[r2SCAN meta-GGA] MgAlGaSnAs4 (I-4): effective mass of electrons = 0.09 m₀
[r²SCAN+SOC] RaAg2SnSe4 (I222): effective mass of electrons = 0.25 m₀
[r2SCAN meta-GGA] Cd2Zn4STe4Se (Cm): effective mass of electrons = 0.12 m₀
[DFT (PBEsol)] CaMgAgInSe4 (I-4): effective mass of electrons = 0.16 m₀
[r2SCAN meta-GGA] Li4Sr4BiSb3 (I4mm) (remark: doubtful): effective mass of electrons = 0.54 m₀
[HSEsol] MgGeF4 (P1) (remark: doubtful): effective mass of electrons = 1.67 m₀
[mTASK] spinel magnesium orthogermanate: effective mass of electrons = 0.39 m₀
[r2SCAN meta-GGA] Sr6AsPSb2 (Pmm2): effective mass of electrons = 0.50 m₀
[DFT (PBEsol)] Ga4Ge2SeS (I-4): effective mass of electrons = 0.04 m₀
[GAM] InSiTe3 (P-31m), 2D sheet, 3-layer stack: effective mass of electrons = 0.29 m₀
[r²SCAN+D3(BJ)] CdZn4S3Te2 (Imm2): effective mass of electrons = 0.15 m₀
[r²SCAN+rVV10] Sn4Ge4Se5Te3 (Pm), 2D sheet, 2-layer stack (remark: doubtful: the cells may differ in a second way, such as a distortion that only some of them made, so their differences needn't come from the stated change): effective mass of electrons = 0.32 m₀